| Crystal | Space group | System | Functional | Heat of solution of B on N's site [eV] | Heat of solution of B on N's site at saturation [eV] | Change of volume by one atom of B on N's site [Å³] |
|---|---|---|---|---|---|---|
| ScHf$_{5}$N$_{6}$ (scandium hafnium nitride) | C2/m, no. 12 | dilute B dopant | r2SCAN | -1.35 | 0.17 | 4.8 |
| ZnTi3N2 | P63/mmc | dilute B solute | r2SCAN | -0.88 | 0.53 | 3.2 |
| Ta2GaN | P63/mmc | dilute B solute | r2SCAN | -1.33 | 0.10 | 3.7 |
| η-Ta$_{2}$N$_{3}$ | - | dilute B dopant | r2SCAN | 1.95 | 3.69 | 6.2 |
| HfTi3N4 | Cmmm | dilute B solute | r2SCAN | -0.56 | 0.63 | 3.3 |
| MgTi$_{5}$N$_{6}$ (magnesium titanium nitride) | C2/m, no. 12 | dilute B dopant | r2SCAN | 0.77 | 1.79 | 3.9 |